DFT results

Formula & Space group & Functional & Result \\
\hline
RaLaF5 & C2/c & DFT (r2SCAN) & energy separation ΔE to the next valence band 0.00 eV \\
MgPt2O6 & P-31m & DFT (r2SCAN) & second-order elastic constant C11 289 GPa; second-order elastic constant C12 127 GPa; second-order elastic constant C13 99.6 GPa; second-order elastic constant C33 143 GPa; second-order elastic constant C44 71.4 GPa; second-order elastic constant C15 -18.9 GPa \\